DFT results

- tetragonal AgAu$_2$Bi [P4/mmm, no. 123]: DFT (r2SCAN) Drude plasma frequency 6.30 eV, RMS Fermi velocity 9.30 ×10⁵ m/s, ρ$_0$ × λ 12.1 ×10⁻¹⁶ Ω m², lowest Drude plasma frequency 5.83 eV, highest plasma frequency ω$_p$ in any direction 6.52 eV, figure of merit ρλ along the optimal transport axis 11.3 ×10⁻¹⁶ Ω m²
- A-site-ordered perovskite YCu$_3$Mn$_4$O$_{12}$ [Im$\bar{3}$, no. 204]: r²SCAN+U formation enthalpy -1.86 eV per atom
- hexagonal Hf$_4$ZnC$_2$Sb [P$\bar{6}$m2, no. 187]: DFT (r2SCAN) atomic volume 16.8 Å^3/atom
- cubic Mn$_{11}$Si$_5$ [Pm$\bar{3}$m, no. 221]: DFT (r2SCAN) bulk modulus K 214 GPa